First-principles data

With r2SCAN, we obtain for a Li-for-Zn substitution next to a Mg-for-Zn substitution in wurtzite zinc(II) oxide (P63mc, no. 186) (charge -1) a Bader charge of one O atom 1.2 Å from the defect center of -1.39 e, a Bader charge of one O atom 2.1 Å from the defect center of -1.30 e, a mean Bader charge on 2 O atoms at 2.6 Å from the defect centre of -1.36 e, a mean Bader charge on 2 Zn atoms at 2.7 Å from the defect centre of 1.26 e, a mean Bader charge on 2 Zn atoms at 2.8 Å from the defect centre of 1.26 e and a mean Bader charge on 2 O atoms at 3.1 Å from the defect centre of -1.29 e.
Calculations on an O atom (bonded to Ru, and to In of the surface) of intact adsorbed RuO4 on clean a-InGaZnO4 slab (coverage 0.86 per nm²) with r²SCAN on r²SCAN+rVV10 geometries (remark: one small patch, and a learned potential made the glass) yield a ground-state Bader charge of O of -0.77 e.
Calculations on an O atom (in C2H7HfO3Zn; bonded to H and Hf; accepting an H bond from O) of the adsorbed product of the step Hf-O-H* + ZnEt2 → Hf-O-ZnEt* + C2H6 (earlier: HfCl4 binds at O-H and loses Cl as HCl, then H2O replaces the grafted group's Cl with OH, releasing HCl (three times)) on α-cristobalite SiO2(101) with 4.9 Q³ silanols/nm² (coverage 0.61 per nm²) with r²SCAN on r²SCAN+rVV10 geometries (remark: the product may have lower forms) yield a ground-state Bader charge of O of -1.34 e, a net Bader charge of the core-ionized oxygen atom, core-hole charge included of -0.78 e and a Bader electrons gained by the adsorbate upon core-hole creation (overestimates the charge transfer) of 0.16.
Calculations on an In-for-Hf substitution in monoclinic hafnium dioxide (charge -1) with r2SCAN yield a mean Bader charge on 2 O atoms at 2.1 Å from the defect centre of -1.28 e, a mean Bader charge on 2 O atoms at 2.2 Å from the defect centre of -1.31 e, a mean Bader charge on 2 O atoms at 2.3 Å from the defect centre of -1.34 e, a Bader charge of one O atom 2.4 Å from the defect center of -1.34 e, a Bader charge of one Hf atom 3.3 Å from the defect center of 2.64 e and a mean Bader charge on 4 Hf atoms at 3.4 Å from the defect centre of 2.65 e.